Calculated properties

## Fe2Ni5 intermetallic (C2/m), +4.5% isotropic strain within the (001) plane
SevenNet-l3i5 (machine-learned potential) results
cell volume per atom: 11.3 Å³/atom